DFT results

LAK on r²SCAN geometries gives an In atom (bonded to 5 O; 3.43 Å from the defect) at an O vacancy with one H 2.3 Å away (charge -1; as H on metal; the missing O was bonded to 1 In and 3 Zn; the metals nearest to the vacant site are In at 1.5 Å, Zn at 1.7 Å, Zn at 1.9 Å, Zn at 2.4 Å and Zn at 3.4 Å) in In-Zn-O in the amorphous phase (In:Zn at. ratio 1:1) (remark: such values missed their lab check, which had only other elements; a learned potential made the glass; it may ionize in a larger cell; metals trap two of the electrons, and in HSE06 such forms are almost never as stable as charge +1) a quadrupole coupling C_Q of ¹¹⁵In of 363 MHz. r2SCAN meta-GGA predicts that an In atom (neighbours O at 2.07, 2.11, 2.21 and 2.24 Å; H at 1.75 Å; nearest metal Zn at 3.25 Å; 1.75 Å from the defect) at an O vacancy holding two H (charge 0; as two H on metals; the missing O was bonded to 4 In; nearest metals In at 2.1 Å, In at 2.3 Å, In at 2.4 Å, In at 2.8 Å and Zn at 3.7 Å) in In-Zn-O in the amorphous phase (In:Zn at. ratio 2:1) (remark: such values missed their lab check, which had only other elements; a learned potential made the glass) has a quadrupole coupling C_Q of ¹¹⁵In of -216 MHz and a field-gradient asymmetry η of 0.77.